crystal	space group	system	method	remark	result
fcc copper	-	Al as a dilute alloying solute	r²SCAN	it replaces Cu	heat of solution from its element -0.72 eV; heat of solution at saturation 0.10 eV; change of volume 2.3 Å³ per solute atom; strongest binding with a neighbouring vacancy 0.06 eV
ε-SnAg$_{3}$	Pmmn, #59	Mn as a dilute alloying solute	r²SCAN	it replaces Ag; with a chemical potential of 0.0 eV for the replaced atom	heat of solution from its element 0.08 eV